At the TASK level, an O vacancy with added Cl near the interface of amorphous HfO2 on amorphous SiO2 (5.5 Å into the amorphous HfO2 from interface 1) (remark: one site in one model; one charge is only metastable; the glass itself may hold the carrier; includes a wider rearrangement of the stack; the same calculation in HSE06 missed its lab check) shows a transition level above valence band of amorphous HfO2 (+3/+1) of -0.05 eV.
At the HSE06 level, Ga on Al's site next to La on Al's site in α-Al2O3 [R-3c] (charge -1, spin 1/2, about C1 symmetry, nucleus: Ga with 5 O at 1.98 to 2.26 Å, part of the defect and with the most spin) (remark: this charge is never the stable one; the isotropic part lacks core polarization) shows an isotropic ⁶⁹Ga hyperfine coupling a of 8632 MHz and an axial ⁶⁹Ga hyperfine coupling b (A∥ = a + 2b) of 10.6 MHz.
At the PBEsol ΔSCF on r2SCAN geometries level, an In(Ge)-Bi(Ge) pair in diamond-cubic Ge (at the measured lattice, charge 0, atom: Bi with 3 Ge at 2.67 Å and 1 In at 2.81 Å, part of the defect) (remark: such values missed their lab check, which had only other elements; one k-point can split like atoms by about 0.3 eV; the frozen core may make Bi's shifts too large) shows a core-level Bi 4f binding-energy shift (relative to Bi on Ge's site at charge +1) of -0.47 eV.
According to binary-encounter-Bethe (BEB) theory on G0W0 levels//ωB97X-D3(BJ), gaseous Co(CF3)(CO)3 (name: tricarbonyl(trifluoromethyl)cobalt) (remark: not checked against measurements; a ground state's spin is unsure) has an electron-impact ionization rate coefficient (Maxwellian electrons, kT = 2 eV) of 3e-16 m³/s, an electron-impact ionization rate coefficient (Maxwellian electrons, kT = 3 eV) of 2.2e-15 m³/s, an electron-impact ionization rate coefficient (Maxwellian electrons, kT = 5 eV) of 1.5e-14 m³/s and an electron-impact ionization rate coefficient (Maxwellian electrons, kT = 10 eV) of 9e-14 m³/s.
According to RPBE//rev-vdW-DF2, the reaction Ru(C6H6)(chd)* → Ru(cyclo[CH2CHCHCHCHCH])(C6H6)* + H* on Al-terminated RuAl(100) precovered with 6.2 CH3 per nm² (1.61 nm² cell, chd: 1,3-cyclohexadiene) (remark: the reactant is unbound in this method, so this means little) has an activation barrier from the adsorbed reactant of 0.95 eV.
According to optB88-vdW//rev-vdW-DF2, COOH on Ir(211) with 1.8 preadsorbed CH2CHCH2 per nm² (1.09 nm² surface supercell) (remark: the same calculation in rev-vdW-DF2 missed its lab check on clean surfaces) has a formation energy (against H2O(g), CH4(g) and H2(g)) of 0.62 eV and a change in adsorption energy from the clean surface (positive if weaker) of 0.06 eV.
At the TASK level, a near-interface O interstitial at Al2SiO5 on GaN(0001) (1.3 Å into a-Al2SiO5, interface 2 = N-face (000-1) GaN in contact with Al2SiO5, 2 Al + 1 Si bonding in the +2 charge state, 3 Al bonding in the -2 charge state) (remark: one site in one model; a metastable level in HSE06; the glass itself may hold the carrier; includes a wider rearrangement of the stack; its depth differs with its charge; the same calculation in HSE06 missed its lab check) shows a transition level above valence band of GaN (-1/-2) of 0.29 eV.
At the HSE06 level, an Y(Zr)-Ge(Zr) pair in monoclinic ZrO2 [P2_1/c] (charge 0, spin 1/2, about C1 symmetry, nucleus: Zr with 7 O at 2.02 to 2.36 Å, 2.12 Å from the atom with the most spin) (remark: a lower, rearranged state exists; the isotropic part is numerically unsure by about 3 MHz; the isotropic part lacks core polarization) shows an isotropic ⁹¹Zr hyperfine coupling a of 14.9 MHz.
At the r²SCAN level, an O atom (bonded to 2 Ga and 1 Zn at 1.81 to 2.08 Å) in amorphous oxide of Ga and Zn in the atomic ratio 5:1 (sample 6, generated by quenching, no defect introduced) (remark: such values missed their lab check; a learned potential made the glass) shows a quadrupole coupling C_Q of ¹⁷O of 4.64 MHz and a field-gradient asymmetry η of 0.39.
At the r2SCAN+rVV10 level, Mo on Ga's site in GaAlSb2 [P-4m2] (an ordered alloy) (remark: this charge state isn't settled) shows a Bader charge of the Mo atom (defect charge 0) of 0.57 e and a Bader charge of the Mo atom (defect charge -1) of 0.40 e.
According to optB86b-vdW on r2SCAN geometries, vacancy-assisted Y migration in TiSi2 [Fddd] (substitutional on the Ti site, paired with V_Ti, lattice parameters a < b < c) (remark: not checked against measurements; an upper bound; activation energies built on it missed their lab check) has a migration barrier (along [10-1]) of 3.63 eV, a upper bound on the migration barrier (in all three dimensions) of 3.68 eV and a top of the highest hop in which the guest moves (above the lowest guest-vacancy pair) of 3.26 eV.
According to r2SCAN ΔSCF on r2SCAN+rVV10 geometries, a surface In atom (bonded to 5 O, and to O of the adsorbate; 1.4 Å below the adsorbate-free surface's top heavy atom; one of 2 alike) beside the adsorbed product of the step OH* + CF3COOH → O2CCF3* + H2O on hydroxylated bixbyite In2O3(111), with 3.4 bridging OH per nm² (coverage 0.56 per nm²) (remark: its lab check passed, but had no case like this; its calibration, in a metal, may not carry over; the product may have lower forms) has a core-level In 3d5/2 binding energy (from the vacuum level of the adsorbate-free surface, calibrated to one measured line) of 448.45 eV.
At the HSE06 level, Ag on Sn's site in rutile SnO2 [P42/mnm] (net spin 0 μB at charge +1 and 1 μB at charge 0) (remark: such energies were too low in their lab check) shows a vertical emission energy if radiative (electron capture at charge +1) of 1.10 eV, a vertical photoionization energy (electron release from charge 0) of 2.82 eV and a vertical photoionization energy (hole release from charge +1) of 1.77 eV.
At the HSE06//r2SCAN+rVV10 level, the removal of one surface atom as H2O(g) on (010) surface of α-MoO3 with 10.8 HCl per nm² adsorbed on the clean surface (surface unit cell of 1.29 nm²) (remark: not checked against measurements; a rebuilt layer, which a real surface needn't reach; an upper bound; the slab may be too thin) shows a removal energy (at the easiest site found, with any ligands taken from the surface) of 0.40 eV.
According to HSE06, a Si(Hf)-Sc(Hf) pair in HfO2 [Pca2_1] (charge -2, spin 1/2, about C1 symmetry, nucleus: O with 1 Si at 1.68 Å and 2 Hf at 2.17 to 2.22 Å, 1.68 Å from the atom with the most spin) (remark: the electron may be partly the host's own) has a principal ¹⁷O hyperfine value (smallest in size) of -57.2 MHz, a principal ¹⁷O hyperfine value (middle in size) of -58.2 MHz, a principal ¹⁷O hyperfine value (largest in size) of -90.0 MHz and a core-polarization part of the isotropic ¹⁷O hyperfine coupling of 7.55 MHz.
According to HSE06 on r2SCAN geometries, an La atom inserted into amorphous HfSiO4 (q = +3, midgap Fermi level, mean over the most stable site in each supercell) (remark: not checked against measurements; a learned potential made the glass; the glass settled further in some cells) has a solution energy (against a free La atom) of -9.38 eV.
At the HSE06 on r2SCAN geometries level, an O atom (bonded to 1 Ga and 2 Zn; 3.91 Å from the defect) at an O vacancy (charge 0; the missing O was bonded to 2 Ga and 1 Zn; nearest metals Ga at 1.5 Å, Ga at 1.6 Å, Zn at 2.2 Å, Zn at 3.6 Å and Zn at 3.6 Å) in amorphous In-Ga-Zn oxide (In:Ga:Zn = 1:4:1) (remark: such values missed their lab check; a learned potential made the glass) shows a quadrupole coupling C_Q of ¹⁷O of 3.31 MHz.
At the LAK on r2SCAN+rVV10 geometries level, Ta-doped 2H-MoS2 (P63/mmc) with 3.12% of Mo sites substituted (5.8×10²⁰ cm⁻³) (neutral dopants periodically arranged in the layered bulk, cell fixed to the undoped r2SCAN+rVV10 one, spin-orbit interaction omitted) (remark: the same calculation in HSE06 missed its lab check) shows an optical effective mass along c (undoped host with as many holes in rigid bands) of 1.05 m_e and an optical effective mass perpendicular to c (undoped host with as many holes in rigid bands) of 0.759 m_e.
At the RPBE level, a single Ta adatom on Zr(0001) (remark: the same calculation in r2SCAN+rVV10 missed its lab check on metal adatoms; the program warned about an electronic state; the slab's magnetism may be an artefact) shows an adsorption energy from the free atom (negative if bound) of -5.178 eV.
At the r²SCAN level, an O atom (bonded to 2 Ga and 1 Zn; 3.86 Å from the defect) at interstitial H (charge -1; as H on metal; nearest metals Zn at 1.7 Å, Zn at 1.8 Å, Ga at 3.1 Å, Zn at 3.1 Å and Ga at 3.2 Å) in amorphous InGaZnO_x (In/Ga/Zn molar ratio 3/2/1) (remark: such values missed their lab check; a learned potential made the glass; usually not the lowest form at this charge) shows a quadrupole coupling C_Q of ¹⁷O of 5.03 MHz and a field-gradient asymmetry η of 0.55.
According to HSE06 ΔSCF on r2SCAN+rVV10 geometries, a Si atom (in a molecule with no bond to the surface; bonded to 3 O and C) of intact adsorbed Si(nPr)(OMe)3 on (101)-oriented α-cristobalite SiO2 with surface concentrations of 2.4 × 10¹⁴ OSi(CH3)3/cm² and 2.4 × 10¹⁴ OH/cm² (adsorbate coverage of 0.61 per nm²) (remark: its lab check passed, but had no case like this; one of several forms of this termination) has a core-level Si 2p3/2 binding energy (from the vacuum level of the adsorbate-free surface, calibrated to one measured line) of 106.88 eV and a core-level Si 2p3/2 binding-energy shift (relative to the substrate's own line) of -0.99 eV.
According to r2SCAN+rVV10, a N3≡Ga• dangling bond near the SiO2/Al0.25Ga0.75N polar-face interfaces (0.6 Å into the Al0.25Ga0.75N from interface 1, the metal face, (0001), of Al0.25Ga0.75N against SiO2, total charge 0, reaction: among the atoms of Ga• + H2O, a step that breaks Ga-O and O-H and forms Al-O, Ga-H, Ga-O and Ga-O) (remark: one path at one site in one model; may include a change elsewhere in the stack; the reactants have a lower arrangement; not checked against measurements) has an energy of the initial state relative to the neutral dangling bond alone and H2O in the gas of -1.70 eV.
According to HSE06 ΔSCF on r2SCAN geometries, P on In's site next to P on In's site in zinc-blende InP [F-43m] (charge -2, atom: P with 3 In at 2.52 to 2.53 Å, 2.2 Å from the defect) (remark: such values missed their lab check, which had only other elements; one k-point can split like atoms by about 0.3 eV) has a core-level P 2p binding-energy shift (relative to the perfect crystal) of -1.01 eV.
At the rev-vdW-DF2 level, the reaction Co(acac)3* → Co(acac)2* + acac* on Co/Si-terminated CoSi(100) precovered with 2.6 CH3 per nm² (1.56 nm² cell, acac: acetylacetonate) (remark: this method missed its lab check on clean surfaces' barriers; the surface itself rearranges; any barrier to entering the layer is left out; DFT didn't follow the whole path; an earlier saddle may be higher) shows an energy of the transition state relative to the gas-phase reactant of -0.73 eV.
According to CCSD(T)//ωB97X-D3(BJ), electron-impact dissociative attachment of TaClBr4 gas forming TaClBr3 and Br⁻ (remark: not checked against measurements) has a thermochemical threshold energy at 0 K of -0.44 eV.
At the ωB97M-V/SMD//B3LYP-D4 level, the cleavage of the Ge–Ge bond in the Ge cluster model GeH2(GeH3)-GeH3 by aqueous OH⁻ (4 additional explicit water molecules, 1 M etchant, direct pathway without adduct formation) (remark: this method missed its lab check) shows a Gibbs energy of the reactant complex relative to the separated reactants (25 °C) of 27.0 kJ/mol, a Gibbs energy of the first transition state relative to the separated reactants (Ge-O forms and Ge-Ge breaks, 25 °C) of 96.3 kJ/mol, a Gibbs energy of the intermediate relative to the separated reactants (with the bond broken and a new group on the center, 25 °C) of 82.7 kJ/mol, a Gibbs energy of the second transition state relative to the separated reactants (H transfer, 25 °C) of 109.4 kJ/mol and a Gibbs energy of the product complex relative to the separated reactants (25 °C) of 34.1 kJ/mol.
At the TASK on r2SCAN geometries level, 4H-SiC (P63mc) with Pb on 6.25% of the C sites (3.0×10²¹ cm⁻³) (periodic array of neutral dopants, site beside 4 Si (hexagonal), at the undoped r2SCAN lattice, site symmetry 3m, no spin-orbit coupling) (remark: not checked against measurements; the structure may be peculiar to so small a cell; another form is close in energy, and other methods may prefer it; the doped cell is a semimetal) shows a theoretical mean energy of the lowest Pb p level in the gap (above the valence band edge) of 1.33 eV, a theoretical bottom of the lowest Pb p level in the gap (above the valence band edge) of 0.94 eV, a theoretical top of the lowest Pb p level in the gap (above the valence band edge) of 1.70 eV, a filling of the lowest Pb p level in the gap of 100 % and a share on Pb of the lowest Pb p level in the gap of 34 %.
At the DD-RSH-CAM level, the Se(As) defect in ordered In0.75Al0.25As [P-43m] (ordered alloy) (remark: this method missed its lab check) shows a highest stable charge of 1 e and a lowest stable charge of 0.00 e.
According to r2SCAN+rVV10, polar orthorhombic (Pca21) HfO2 with Gd on 6.25% of the cation sites and compensating vacancies on 1.56% of the O sites ((001)-oriented film at -3% biaxial strain, single Hf30Gd2O63 special quasirandom structure, lowest unconstrained polarization-switching path found for 32 formula units) (remark: 4f levels left out) has a volume per cation site (at the transition state) of 32.32 Å³ and a theoretical band gap (at the transition state) of 3.85 eV.
According to binary-encounter-Bethe (BEB) theory on G0W0 levels//ωB97X-D3(BJ), gaseous Al(OEt)2 (name: diethoxoaluminium) (remark: not checked against measurements) has an electron energy at the peak of the ionization cross section of 76 eV.
At the harmonic transition-state theory on r2SCAN+rVV10//rev-vdW-DF2 level, the reaction Ru(C6H6)* → Ru(cyclo[CCHCHCHCHCH])* + H* on Ru(10-15) (remark: the same calculation in rev-vdW-DF2 missed its lab check on barriers; an adsorbate's ring lies on the surface, and has nearly left its metal; the barrier may be too low, as DFT didn't follow the whole path) shows a log10 of the backward rate constant in s⁻¹ (300 °C, per site at unit coverages) of 5.0.
According to DD-RSH-CAM, Ca on Zn's site in MgZn3Se4 [P-43m] (an ordered alloy) (remark: a charge may not be stable; a further charge may be stable) has a highest stable charge of 2 e and a lowest stable charge of 0.00 e.